First-principles data

| Compound | Space group | System | Functional | Remark | Result | experiment |
|---|---|---|---|---|---|---|
| VZrHfS6 | No. 8 | isolated sheet, number of layers: 2 | r2SCAN+D3(BJ)-ATM | - | ionization potential (IP) 6.3 eV | - |
| Mn4Fe2GeSi | P-4m2 | - | r2SCAN | doubtful: the cell may not be fully relaxed | unit-cell parameter a 4.057 Å; c lattice constant 5.757 Å | - |
| Tl2PdNaF6 | No. 139 | - | PBEsol+DMFT | - | largest lasting magnetic moment of any d shell in the paramagnetic regime 1.672 μ_B; largest equal-time local magnetic moment of any d shell 1.749 μ_B | - |
| Na2KSbCl6 | No. 146 | neutral point defect K_i, 30-atom host supercell, chemical potentials taken from the elemental phases | LDA | doubtful: it includes the strain energy of another functional's geometry | formation enthalpy -0.8 eV | - |
| GaIn2BP4 | No. 6 | neutral point defect V_P (site 4 of 4), 32 atoms per supercell | r2SCANh | doubtful | total magnetic moment per cell 1 μ_B | - |
| Ga8Cd2P8SeS | No. 6 | - | SevenNet-l3i5+D3(BJ) (machine-learned potential) | - | bulk modulus B 73 GPa | - |
| Ba4MgIn | P4/mmm | - | EV93 | doubtful | electronic DOS in a window of about ±0.2 eV centered on the Fermi energy 0.846 states/eV per atom | - |
| LaZnAsN | R3m | (11-20) surface, 7.9 Å film | HSE06 | doubtful: it includes the strain energy of another functional's geometry | surface energy 0.8 J/m^2 | - |
| Cu2ScSi | No. 63 | point defect As_Si, substituted fraction x = 1/8 | r2SCAN | - | unit-cell parameter a 3.855 Å; lattice constant b 9.465 Å; c lattice constant 6.390 Å; avg. dopant–NN distance (9 neighbors) 2.588 Å; change in average atomic volume 0.609 % | - |
| MoVNb2 | No. 225 | neutral point defect Mo_V, 32 atoms per supercell | r2SCAN | - | average outward breathing displacement of the defect's nearest neighbours 0.000 Å; maximum displacement of a host atom from its unrelaxed position 0.027 Å | - |
| CrMgRb2H6 | No. 164 | - | HSE06 | - | Hill shear modulus 11.82 GPa; modulus of elasticity (Hill average) 29.64 GPa; single-crystal elastic constant C11 34.16 GPa; single-crystal elastic constant C12 11.24 GPa; single-crystal elastic constant C13 -0.46 GPa; single-crystal elastic constant C33 104.9 GPa | - |
| RhLaPF | No. 129 | - | PBEsol | - | heat of formation -2.2 eV per atom | - |
| Ir3Hf2Mg(110) surface | No. 123 | 8.9-Å-thick slab | HSE06 | doubtful: it includes the strain energy of another functional's geometry | surface energy 2.0 J/m^2 | - |
| SnNbTi2 | No. 225 | point defect In_Sn, substituted fraction x = 1/8 | HSE06 | - | electronic DOS in a window of about ±0.4 eV centered on the Fermi energy 0.605 states/eV per atom | - |
| IrCu3 | P4/nmm | - | PBEsol | without LO-TO splitting | top zone-centre optical mode 254 cm⁻¹ | - |
| Sr2Pd3AgBi4 | P-4m2 | neutral O interstitial, 30-atom cell, from the pure elements | HSE06 | doubtful: it includes the strain energy of another functional's geometry | formation enthalpy -1.3 eV | - |
| SnAg3La4 | No. 139 | - | PBEsol | - | single-crystal elastic constant C33 59.05 GPa; single-crystal elastic constant C44 24.97 GPa; Poisson's ratio (Voigt–Reuss–Hill average) 0.394; vL (polycrystal) 3.135 km/s; polycrystalline shear wave velocity 1.312 km/s; Debye temperature from elastic constants 146.7 K | - |
| CdNa2GeSe4 | No. 82 | - | DSH | - | calculated maximum gap around the Fermi energy 3.236 eV; calculated energy gap between occupied and unoccupied states 3.236 eV | - |
| Ca2Zn7Ga | P-4m2 | Au substituting for Zn (site 2 of 5), 14.3% Au | r2SCAN | - | electronic DOS in a window of about ±0.4 eV centered on the Fermi energy 0.394 states/eV per atom | - |
| TaCs2Br6 | No. 225 | neutral point defect V_Cs, 36-atom host supercell, chemical potentials taken from the elemental phases | r2SCAN+SOC | - | formation enthalpy 2.7 eV | - |
| Au2AgTe4 | C2/c | neutral Ag vacancy, 28-atom cell | HISS | - | electronic DOS in a window of about ±0.4 eV centered on the Fermi energy 0.379 states/eV per atom | - |
| CuAg8 | - | (001)-oriented film, slab thickness ca. 11 Å, Miller indices {311} in the underlying cubic lattice, Hg substitution at the outermost Ag positions | AM05 | doubtful | workfunction 3.6 eV | - |
| K2H6CoP2O8 | No. 12 | neutral point defect V_H (next to 1 P), 38 atoms per supercell | r2SCAN | doubtful | total magnetic moment per cell 7 μ_B | - |
| NiY2P(010) surface | No. 38 | 11.6-Å-thick slab | r2SCAN | - | mean distance to the closest neighbouring atom 2.602 Å; film thickness measured between the outermost atomic centers 9.863 Å; shortest interatomic contact 2.258 Å | - |
| Nb2Ti2C3N(11-20) surface | No. 166 | 6.2-Å-thick slab | HSE06 | - | workfunction 3.8 eV | - |
| ZrO2 | Pca21 | Cd substituting for Zr, 12.5% Cd | DD-r2SCANH | - | calculated maximum gap around the Fermi energy 3.770 eV; calculated energy gap between occupied and unoccupied states 1.567 eV; total magnetic moment per cell 2 μ_B; highest spin magnetic moment among all atomic sites 0.526 μ_B | undoped ZrO2 (phase not stated): band gap = 5.8 eV |
| RbLi2BiCl6 | R-3 | (11-20) surface, 9.9 Å film | SevenNet-l3i5 (machine-learned potential) | - | surface energy 0.1 J/m^2 | - |
| Ba2Ir2SnSi | P4mm | Sb substituting for Sn, 1 in 4 | OFR2 | doubtful: it includes the strain energy of another functional's geometry | substitutional energy -0.5 eV | - |
| Ga3Y7N2 | No. 10 | - | r2SCAN+D3(BJ)-ATM+SOC | - | electronic DOS in a window of about ±0.4 eV centered on the Fermi energy 0.387 states/eV per atom | - |
| Ag6Cu | R-3 | - | PET-OMAD-S (machine-learned potential) | without LO-TO splitting | top zone-centre optical mode 176 cm⁻¹ | - |
| Rb2PdSSe | Imm2 | neutral Rb vacancy, 35-atom cell, from the pure elements | r2SCAN+D3(BJ) | - | formation enthalpy 2.8 eV | - |
| K2As3 | No. 69 | neutral point defect V_K (8-fold site), supercell size: 30 atoms, chemical potential limit: K-rich | PET-OMat-S+D3(BJ) (machine-learned potential) | - | formation enthalpy 1.7 eV | - |